r2SCAN meta-GGA run on CsDyMo₂O₈ (space group P2/c), (100) slab, outermost layer a half layer of Cs, subsurface O finished: perpendicular relaxation of the outermost cesium atoms away from the slab's central plane = -0.43 angstrom
HSE06 hybrid DFT run on Rb2WO4 (space group C2/m), Nb on W's site (remark: further charges may be stable) finished: charge-state transition level (+1/-1) referenced to the VBM = 2.00 eV, charge-state transition level (+1/-1) under the CBM = 4.18 eV
r2SCAN meta-GGA run on HfZrMnIr (space group F4̄3m), neutral V_{Zr} center, under zirconium-rich conditions (remark: ends as Mn on Zr's site beside a vacancy of Mn) finished: defect formation energy without geometry optimisation = 4.42 eV
r2SCAN+U run on NiSb2O6 (space group P42/mnm), neutral O vacancy, site 4f at 0.31 0.31 0, O-rich finished: ΔEf = 4.06 eV
r2SCAN meta-GGA run on Pt₂Ge₃ (space group Pnma), neutral V_{Ge} center, Wyckoff position 4c at (0.07, 0.25, 0.56), Ge-rich limit finished: defect formation energy without geometry optimisation = 1.98 eV, change in net magnetic moment = 0.0 μB
r2SCAN with HSE06 band edges run on ZrGeO₄ (space group I4₁/a), Al_{Ge} center (remark: further charges may be stable) finished: free-to-bound emission linewidth at 300 K (electron capture in charge state 0) = 0.67 eV
HSE06 hybrid DFT run on MgO (space group Fm3̄m), Sc_{Mg}-Ga_{Mg} complex (remark: shallow levels aren't counted) finished: maximum stable charge = 2 e, min. stable charge state = -1 e
DD-RSH-CAM run on ZnInGaO₄ (space group R3m), Li_{In} center finished: charge-state transition level (+2/+1) referenced to the VBM = 1.64 eV, charge-state transition level (+2/+1) under the CBM = 2.83 eV, charge-state transition level (-1/-2) referenced to the VBM = 2.57 eV, charge-state transition level (-1/-2) under the CBM = 1.90 eV